DFT results

anatase TiO2 with 1 P for Ti and 1 N for O in 8 formula units, lowest arrangement found, stress-free, space group P1
functional: GGA-PBEsol
remark: not checked against measurements
lowest zone-center optical phonon (24-atom cell, no LO-TO splitting): 47 cm-1
highest zone-center optical phonon (24-atom cell, no LO-TO splitting): 1029 cm-1

rutile-type TiO2 with 1 Al and 1 Ta substituted on the Ti sublattice per 8-formula-unit cell, lowest arrangement found, (110) film at -2% biaxial strain, space group Cm
functional: GGA-PBEsol
remark: not checked against measurements; for one orientation of the dopants
lowest zone-center optical phonon (24-atom cell, no LO-TO splitting): 60 cm-1
highest zone-center optical phonon (24-atom cell, no LO-TO splitting): 873 cm-1

RP-structured Ba2TiO4, (001) film at 0% biaxial strain, space group Fmm2
functional: GGA-PBEsol
remark: not checked against measurements
lowest zone-center optical phonon (28-atom cell, no LO-TO splitting): 48 cm-1
highest zone-center optical phonon (28-atom cell, no LO-TO splitting): 728 cm-1

rutile-phase TiO2 with 1 magnesium substituted for titanium and 1 interstitial magnesium for every 16 formula units, lowest arrangement found, stress-free, space group Cm
functional: GGA-PBEsol
remark: not checked against measurements; the rutile cell can't hold a distortion that may lower it
lowest zone-center optical phonon (49-atom cell, no LO-TO splitting): 84 cm-1
highest zone-center optical phonon (49-atom cell, no LO-TO splitting): 851 cm-1

CaHfO3 perovskite, (001) film at +3% biaxial strain, space group P21/m
functional: GGA-PBEsol
remark: not checked against measurements
lowest zone-center optical phonon (20-atom cell, no LO-TO splitting): 56 cm-1
highest zone-center optical phonon (20-atom cell, no LO-TO splitting): 770 cm-1

rutile TiO2 with 1 Mg for Ti and 1 O vacancy in 8 formula units, lowest arrangement found, (101) film clamped to the lattice of SnO2, space group P1
functional: GGA-PBEsol
remark: not checked against measurements; for one orientation of the dopants
lowest zone-center optical phonon (23-atom cell, no LO-TO splitting): 73 cm-1
highest zone-center optical phonon (23-atom cell, no LO-TO splitting): 855 cm-1

rutile (110) TiO2/ZrO2 SL, 1 and 3 cation planes in turn, stress-free, space group Pm
functional: GGA-PBEsol
remark: not checked against measurements
lowest zone-center optical phonon (48-atom cell, no LO-TO splitting): 42 cm-1
highest zone-center optical phonon (48-atom cell, no LO-TO splitting): 792 cm-1

perovskite SrTiO3/BaTiO3 (110) superlattice, 1 and 1 cation planes in turn, stress-free, space group Pm
functional: GGA-PBEsol
remark: not checked against measurements
lowest zone-center optical phonon (40-atom cell, no LO-TO splitting): 84 cm-1
highest zone-center optical phonon (40-atom cell, no LO-TO splitting): 796 cm-1

perovskite BaSnO3, (001) film at 0% biaxial strain, space group I4/mcm
functional: GGA-PBEsol
remark: not checked against measurements; its symmetry isn't settled; a negative frequency is imaginary
lowest zone-center optical phonon (20-atom cell, no LO-TO splitting): -24 cm-1
highest zone-center optical phonon (20-atom cell, no LO-TO splitting): 736 cm-1

SrZrO3 perovskite, (001) film at +3% biaxial strain, space group Pnma
functional: GGA-PBEsol
remark: not checked against measurements
lowest zone-center optical phonon (20-atom cell, no LO-TO splitting): 72 cm-1
highest zone-center optical phonon (20-atom cell, no LO-TO splitting): 750 cm-1

anatase (TiO2)_8 containing 2 substitutional Zr at Ti positions, one quasi-random cell, stress-free, space group P-1
functional: GGA-PBEsol
remark: not checked against measurements
lowest zone-center optical phonon (24-atom cell, no LO-TO splitting): 47 cm-1
highest zone-center optical phonon (24-atom cell, no LO-TO splitting): 820 cm-1

rutile TiO2 with 2 Sc for Ti and 2 interstitial H in 8 formula units, lowest arrangement found, stress-free, space group P1
functional: GGA-PBEsol
remark: not checked against measurements
lowest zone-center optical phonon (26-atom cell, no LO-TO splitting): 101 cm-1
highest zone-center optical phonon (26-atom cell, no LO-TO splitting): 3098 cm-1

SrGeO3 perovskite, stress-free, space group I4/mcm
functional: GGA-PBEsol
remark: not checked against measurements; its symmetry isn't settled
lowest zone-center optical phonon (20-atom cell, no LO-TO splitting): 22 cm-1
highest zone-center optical phonon (20-atom cell, no LO-TO splitting): 772 cm-1

TiO2 with a rutile-type crystal structure, (110) film at 0% biaxial strain, space group I212121
functional: GGA-PBEsol
remark: not checked against measurements; its symmetry isn't settled; a negative frequency is imaginary
lowest zone-center optical phonon (24-atom cell, no LO-TO splitting): -7 cm-1
highest zone-center optical phonon (24-atom cell, no LO-TO splitting): 795 cm-1

Ruddlesden-Popper Ca2TiO4, (001) film at +2% biaxial strain, space group P42/ncm
functional: GGA-PBEsol
remark: not checked against measurements
lowest zone-center optical phonon (28-atom cell, no LO-TO splitting): 50 cm-1
highest zone-center optical phonon (28-atom cell, no LO-TO splitting): 784 cm-1

rutile TiO2 with 2 Ti replaced by Al and 1 oxygen vacancy in a supercell of 16 formula units, one quasi-random cell, stress-free, space group Cm
functional: GGA-PBEsol
remark: not checked against measurements
lowest zone-center optical phonon (47-atom cell, no LO-TO splitting): 63 cm-1
highest zone-center optical phonon (47-atom cell, no LO-TO splitting): 857 cm-1

TiO2 (anatase, 8 f.u.) with Ti partially replaced by 1 Al and 1 P, lowest arrangement found, stress-free, space group P1
functional: GGA-PBEsol
remark: not checked against measurements
lowest zone-center optical phonon (24-atom cell, no LO-TO splitting): 54 cm-1
highest zone-center optical phonon (24-atom cell, no LO-TO splitting): 1056 cm-1

a (100) superlattice of anatase TiO2 and ZrO2, 1 and 1 cation planes in turn, stress-free, space group P21/m
functional: GGA-PBEsol
remark: not checked against measurements
lowest zone-center optical phonon (24-atom cell, no LO-TO splitting): 50 cm-1
highest zone-center optical phonon (24-atom cell, no LO-TO splitting): 804 cm-1

anatase (TiO2)_8 containing 1 substitutional Si at Ti positions, (101) film at 0% biaxial strain, space group P-42m
functional: GGA-PBEsol
remark: not checked against measurements
lowest zone-center optical phonon (24-atom cell, no LO-TO splitting): 70 cm-1
highest zone-center optical phonon (24-atom cell, no LO-TO splitting): 827 cm-1

rutile TiO2 with 2 La for Ti and 1 O vacancy in 8 formula units, lowest arrangement found, (001) film at +2% biaxial strain, space group P1
functional: GGA-PBEsol
remark: not checked against measurements; the rutile cell is partly reconstructed
lowest zone-center optical phonon (23-atom cell, no LO-TO splitting): 83 cm-1
highest zone-center optical phonon (23-atom cell, no LO-TO splitting): 841 cm-1

anatase TiO2:Mg (1 Mg replacing Ti, 1 O vacancy, 12-formula-unit cell), lowest arrangement found, stress-free, space group P1
functional: GGA-PBEsol
remark: not checked against measurements
lowest zone-center optical phonon (35-atom cell, no LO-TO splitting): 76 cm-1
highest zone-center optical phonon (35-atom cell, no LO-TO splitting): 900 cm-1

(B, F) co-doped rutile TiO2 with 1 B replacing Ti and 1 F replacing O in 8 formula units, lowest arrangement found, stress-free, space group P1
functional: GGA-PBEsol
remark: not checked against measurements
lowest zone-center optical phonon (24-atom cell, no LO-TO splitting): 65 cm-1
highest zone-center optical phonon (24-atom cell, no LO-TO splitting): 1200 cm-1

TiO2 (anatase, 8 f.u.) with Ti partially replaced by 3 Ga and 3 Ta, one quasi-random cell, stress-free, space group P1
functional: GGA-PBEsol
remark: not checked against measurements
lowest zone-center optical phonon (24-atom cell, no LO-TO splitting): 47 cm-1
highest zone-center optical phonon (24-atom cell, no LO-TO splitting): 928 cm-1

rs-MgO (16-f.u. supercell, 2 Mg replaced with Be), one quasi-random cell, (111) film at +1% biaxial strain, space group P1
functional: GGA-PBEsol
remark: not checked against measurements
lowest zone-center optical phonon (32-atom cell, no LO-TO splitting): 191 cm-1
highest zone-center optical phonon (32-atom cell, no LO-TO splitting): 853 cm-1